Calculated properties

a free-standing (-111) slab of monoclinic (P21/c) HfO2 with 5 cation layers (with 1 adsorbed HF per face in a 44 Å² surface unit cell) was studied in r2SCAN+rVV10 (remark: not checked against measurements), where its mean bond length of OH bound to 2 cations (at the surface) equals 2.16 Å and its mean Bader charge of OH bound to 2 cations (at the surface) equals -0.67 e.